| formula | space group | case | functional | remark | result |
|---|---|---|---|---|---|
| Cs₃K intermetallic | P6₃/mmc | (213̄1) facet | r²SCAN+rVV10 | - | surface energy σ 0.1 J/m2 |
| BaBi₄Nb₄O₁₈Pb | Amm2 | - | DFT-HSE06 | - | calculated minimum direct band gap 3.42 eV |
| strontium gallium oxide (Sr₃Ga₂O₆) | P2₁/c | (0 0 1) facet | DFT-r2SCAN | - | VBM depth below vacuum 4.4 eV |
| zincblende magnesium sulfide | - | - | TDDFT on the F centre (PBE0, in an embedded cluster) | - | mean F-band absorption energy E_abs from time-dependent DFT 2.96 eV; TDDFT transition energy of the lowest F-center sub-band 2.961 eV; F-centre absorption band splitting by time-dependent density functional theory 0.00 eV |
| LiMg₃Zn intermetallic | R3m | - | DFT-r2SCAN | - | volume per atom 19 A^3/atom |
| IrIn | C2/m | (10-1) surface | DFT-r2SCAN | - | surface energy σ 1.4 J/m2 |
| cubic ruthenium tetroxide | - | - | an optimally tuned hybrid (PBE-based, with a spin-orbit correction) | - | calculated difference between the minimum direct gap and the fundamental gap with the optimally tuned hybrid functional 0.00 eV |
| Sc₈RuCu₂ intermetallic | C2/m | - | DFT-r2SCAN | - | shear modulus G 37 GPa; modulus of elasticity in tension 97 GPa |
| BaHfO₉Si₃ | P6̄c2 | - | DFT-r2SCAN | - | bulk modulus B 112 GPa |
| calcium lanthanum selenide (CaLa₂Se₄) | I4̄2d | - | DFT-r2SCAN | - | lowest formation energy of an AB + BA antisite defect pair 0.08 eV |
| neodymium indium selenide (Nd₄InSe₃) | I4/mmm | - | DFT-r2SCAN | 4f moments left out | net magnetization 0.0 μB/atom |
| copper molybdenum oxide (Cu₂MoO₅) | C2/m | - | r²SCAN+U | the magnetic order is undecided | net magnetization 0.1 μB/atom |
| Zr2Fe12P7 | P-6 | (10-10) surface | DFT-r2SCAN | - | r2SCAN E_ads(H₂, molecular) -0.43 eV |
| LaPd3Sb2 | C2/m | (401) surface | DFT-r2SCAN | - | surface energy σ 1.0 J/m2 |
| ZrZnGa₂ intermetallic | P4/mmm | - | DFT-r2SCAN | - | formation energy per atom -0.5 eV/atom |
| (101̄0)-oriented WZ indium phosphide surface | - | - | the study of adsorption in HSE06 (starting from r²SCAN's structures) | - | DFT-HSE06 adsorption energy of atomic hydrogen 0.15 eV |
| ReSbO6 | R-3 | - | DFT-HSE06 | - | calculated minimum direct band gap 3.49 eV |
| yttrium aluminum selenide (YAlSe₃) | P2₁/c | - | r²SCAN+rVV10 | - | volume per atom 26 A^3/atom |
| thallium erbium chloride (Tl₂ErCl₅) | Pnma | - | r²SCAN+rVV10 | - | volume per atom 27 A^3/atom |
| Ca₃Mg₇Pt₄ intermetallic | C2/m | - | DFT-r2SCAN | - | bulk modulus B 64 GPa |
| barium cadmium oxide (BaCdO₂) | Pnma | - | DD-RSH-CAM with spin-orbit coupling | - | calculated E_gap 3.2 eV |
| titanium niobium oxide (Ti₅Nb₂O₁₄) | Cmmm | - | DFT-r2SCAN | - | volume per atom 11 A^3/atom |
| HfCoPt₂ intermetallic | P4/mmm | - | DFT-r2SCAN | - | bulk modulus B 218 GPa |
| calcium copper antimonide (CaCuSb) | P6₃/mmc | - | DFT-r2SCAN | - | theoretical density 5.34 g/cm^3; E_compound − E_competing phases -59 meV/atom; crystal binding energy relative to isolated atoms 3.63 eV/atom; DOS(EF) 0.02 per eV per atom |
| Fe8Co2Ga | C2/m | (40-3) surface | DFT-r2SCAN | - | E_vac − EF 4.8 eV |
| NaLaPdO3 | C2/m | neutral O vacancy, O-rich | DFT-r2SCAN | - | formation enthalpy 2.9 eV |
| strontium calcium oxide (SrCa₃O₄) | Pm3̄m | (2 1 0) facet | DFT-r2SCAN | - | surface energy σ 1.1 J/m2 |
| Rh₃CuAl₂ intermetallic | P4/mmm | - | DFT-r2SCAN | - | shear modulus G 103 GPa; modulus of elasticity in tension 267 GPa |
| copper hydride (Cu₁₆H) | Im3̄m | no spin | DFT-r2SCAN | - | calculated E_gap 0.0 eV |
| Ca₆AuIn₂ intermetallic | P6̄2m | - | DFT-r2SCAN | - | volume per atom 32 A^3/atom |
| Ba4Mg | I4/mmm | - | DFT-r2SCAN | - | theoretical density 3.30 g/cm^3; crystal binding energy relative to isolated atoms 2.00 eV/atom; DOS(EF) 0.82 per eV per atom |
| ErAgSn₂ intermetallic | P4/mmm | point defect Va_Sn× | r²SCAN+rVV10 | 4f moments left out | change in total cell magnetization due to one vacancy 0.00 Bohr magnetons |